{"formula": "Sc4Sb3Se", "sg": "Pmm2", "case": "neutral Se vacancy, 32-atom cell, from the pure elements", "xc": "DFT (PBEsol)", "E_form [eV]": 4.7}
{"formula": "TaMo4", "sg": "I4/mmm, no. 139", "case": "neutral molybdenum on the tantalum site, 25-atom cell, Ta-rich", "xc": "HSE06 hybrid DFT", "remark": "doubtful: it includes the strain energy of another functional's geometry", "E_form [eV]": 1.0}
{"formula": "AgSn5", "sg": "Fmmm, no. 69", "case": "neutral tin monovacancy (10-fold site), 24-atom cell, Ag-rich", "xc": "r2SCAN meta-GGA", "remark": "doubtful: it relaxed to a cell whose proportions differ from the given one's by over 8%", "E_form [eV]": 0.6}
{"formula": "BaAl4Se7", "sg": "Pc, no. 7", "case": "neutral aluminum monovacancy (site 1 of 4), 24-atom cell, from the pure elements", "xc": "HSE06 hybrid DFT", "E_form [eV]": 4.0}
{"formula": "Ca2SnBi4", "sg": "I4/mmm, no. 139", "case": "neutral bismuth monovacancy, 28-atom cell, from the pure elements", "xc": "DFT-LDA", "remark": "doubtful: it includes the strain energy of another functional's geometry", "E_form [eV]": 1.1}
{"formula": "CoNiAs", "sg": "Pnma, no. 62", "case": "neutral arsenic on the cobalt site, 24-atom cell, from the pure elements", "xc": "MACE-MPA-0 (machine-learned potential)", "E_form [eV]": 2.2}
{"formula": "SrIrRh2Ga4", "sg": "R-3m, no. 166", "case": "neutral strontium monovacancy, 32-atom cell, from the pure elements", "xc": "HSE06 hybrid DFT", "remark": "doubtful: it includes the strain energy of another functional's geometry", "E_form [eV]": 2.8}
{"formula": "La3GaO", "sg": "P4/mmm, no. 123", "case": "neutral hydrogen in an interstitial position, 25-atom cell, from the pure elements", "xc": "HSE06 hybrid DFT", "remark": "doubtful: it includes the strain energy of another functional's geometry", "E_form [eV]": -0.6}
{"formula": "YAu2Al4Si", "sg": "P4/nmm", "case": "neutral Al-on-Au antisite (8-fold site), 32-atom cell, from the pure elements", "xc": "PET-OMat-S (machine-learned potential)", "E_form [eV]": 2.1}
{"formula": "BaPdP", "sg": "P213, no. 198", "case": "neutral phosphorus monovacancy, 24-atom cell, from the pure elements", "xc": "r2SCAN-L", "remark": "doubtful: it includes the strain energy of another functional's geometry", "E_form [eV]": 2.7}
{"formula": "PbSn2HgTe4", "sg": "P2/m", "case": "neutral Te-on-Sn antisite (site 1 of 2), 32-atom cell, from the pure elements", "xc": "r2SCAN meta-GGA", "E_form [eV]": 0.8}
{"formula": "Ca2AuCu3Ge4", "sg": "P-4m2", "case": "neutral Ca vacancy, 30-atom cell, from the pure elements", "xc": "HSE06 hybrid DFT", "remark": "doubtful: it includes the strain energy of another functional's geometry", "E_form [eV]": 3.6}
{"formula": "β-CsBiS2", "sg": "P21/c, no. 14", "case": "neutral cesium monovacancy, 32-atom cell, from the pure elements", "xc": "HSE06 hybrid DFT", "remark": "doubtful: it includes the strain energy of another functional's geometry", "E_form [eV]": 3.7}
{"formula": "Nb5C4N", "sg": "R-3m", "case": "neutral C vacancy (site 2 of 2), 40-atom cell, from the pure elements", "xc": "PET-OMat-S (machine-learned potential)", "E_form [eV]": -0.1}
{"formula": "TaNbMoP3", "sg": "Cm, no. 8", "case": "neutral phosphorus monovacancy (next to 3 Mo, 2 Nb and 1 Ta), 36-atom cell, from the pure elements", "xc": "r2SCAN+SOC", "remark": "doubtful: it includes the strain energy of another functional's geometry", "E_form [eV]": 3.8}
{"formula": "ordered In0.6Ga0.4N", "sg": "R3m, no. 160", "case": "neutral gallium on the indium site (site 2 of 3), 30-atom cell, from the pure elements", "xc": "vdW-DF3-opt1", "remark": "doubtful: it includes the strain energy of another functional's geometry", "E_form [eV]": -1.2}
{"formula": "Mo3N2", "sg": "C2/c, no. 15", "case": "neutral molybdenum self-interstitial, 30-atom cell, Mo-rich", "xc": "r2SCAN meta-GGA", "remark": "doubtful", "E_form [eV]": 6.3}
{"formula": "V3Mo4", "sg": "R-3, no. 148", "case": "neutral molybdenum on the vanadium site, 28-atom cell, Mo-rich", "xc": "HSE06 hybrid DFT", "remark": "doubtful: it includes the strain energy of another functional's geometry", "E_form [eV]": -0.4}
{"formula": "Zr6IrTe2", "sg": "P31m", "case": "neutral Te vacancy, 27-atom cell, from the pure elements", "xc": "DFT (PBEsol)", "E_form [eV]": 4.3}
{"formula": "Pd15AuSn4", "sg": "P4/mmm, no. 123", "case": "neutral palladium on the tin site (site 2 of 2), 40-atom cell, from the pure elements", "xc": "r2SCAN meta-GGA", "E_form [eV]": 1.9}
{"formula": "Cr2NbMoN4", "sg": "P3m1", "case": "neutral N interstitial, 32-atom cell, from the pure elements", "xc": "r2SCAN meta-GGA", "remark": "doubtful: the cells may be in different spin or electronic states, so their differences needn't come from the stated change", "E_form [eV]": 1.4}
{"formula": "Cd8S3Se3Te2", "sg": "Pm", "case": "neutral Se-on-S antisite (site 1 of 2), 32-atom cell, from the pure elements", "xc": "PBEsol+D3", "remark": "doubtful: it includes the strain energy of another functional's geometry", "E_form [eV]": 0.2}
{"formula": "Hf2Zr2MoC5", "sg": "R3m", "case": "neutral Zr vacancy (site 2 of 2), 30-atom cell, from the pure elements", "xc": "MS-B86bl", "remark": "doubtful: it includes the strain energy of another functional's geometry", "E_form [eV]": 9.2}
{"formula": "Mo5RuIrAl", "sg": "Pmm2", "case": "neutral Ir-on-Ru antisite, 32-atom cell, from the pure elements", "xc": "r2SCAN-L", "remark": "doubtful: it includes the strain energy of another functional's geometry", "E_form [eV]": -0.1}